DFT results

Ag1 Ni1 O4 Pt1 (Imma), neutral Va_Ni defect, supercell of 28 atoms by HSE06 -> DOS within ~0.4 eV of EF 0.117 states/eV per atom, spin polarization P close to the Fermi level -83.31 %, net spin magnetization integrated over the cell 6 μB, largest single-site spin moment (m_max) 1.125 μB
LaRhGa3 (I4mm), neutral La-on-Ga antisite (5-fold site), 25-atom cell by r2SCAN+D3(BJ)-ATM -> DOS within ~0.4 eV of EF 0.517 states/eV per atom
Cu1 Sc3(001) surface (Pnma), d_slab = 9.0 Å by r2SCAN -> surface formation energy 1.66 J/m^2
Ir8 Mn1 (I4/mmm), neutral N_i defect, supercell size: 27 atoms, chemical potential limit: Mn-rich by SevenNet-0 (machine-learned potential) -> E_form 1.40 eV